{"formula": "Mn2Au5Sb", "sg": "#139", "xc": "HSE", "density of states within about 0.2 eV of the Fermi level [states/eV per atom]": 0.320, "largest spin moment on one atom [μB]": 4.510}
{"formula": "Zr2SnB", "sg": "R-3m", "xc": "r²SCAN+rVV10", "density of states within about 0.2 eV of the Fermi level [states/eV per atom]": 0.277}